DFT (PBEsol) run on α-cristobalite SiO2(101) with 4.9 single silanols per nm², band of the bend of OH bonded to Hf and Si (one mode per cell) at the reacting site before the step O-HfCl3* + glycol → O-HfCl2(OCH2CH2OH)* + HCl (earlier: HfCl4 binds at O-H and loses Cl as HCl), 1.6 nm² cell (remark: not checked against measurements; rough, from few k-points) finished: sum of the two in-plane components of the infrared intensity per cell = 120 km/mol